DFT results

Calculations on Ra2YBiO6 (Fm-3m) with r2SCAN+rVV10 yield a ρ of 8.65 g/cc, an energy above the lowest-energy combination of other phases of -128 meV/atom and a cohesive energy (E_coh) of 5.40 eV per atom.

With r2SCAN+U, we obtain for NaMnF3 (Pnma) a maximum altermagnetic spin splitting of 0.02 eV, an avg. altermagnetic splitting ΔE_avg of 0.002 eV and an energy gain of the most stable altermagnetic configuration over the lowest non-altermagnetic one of 7.9 meV per magnetic atom.